Crystal	Symmetry	Case	Functional	Remark	Surface energy [J/m2]
chalcopyrite SnMgP2(100)	-	-	r2SCAN	-	0.86
rhombohedral GaInAsP(01-15)	R3m	-	r2SCAN	may be polar	0.94
Mn3Sn2Ge	P6/mmm	(30-31) surface	r2SCAN	-	0.93
hexagonal PdMgY(10-10)	P-62m	-	r2SCAN	-	1.14
trigonal TaLi2N2F(01-12)	P-3m1	-	r²SCAN+rVV10	-	1.03
orthorhombic ordered Mg0.5Zn0.5O(210)	Pna21	-	r2SCAN	-	1.34
cubic Tc2MoTi(311)	Fm-3m	-	r2SCAN	-	3.31
monoclinic Zr4HfO(111)	C2/c	-	r2SCAN	-	1.94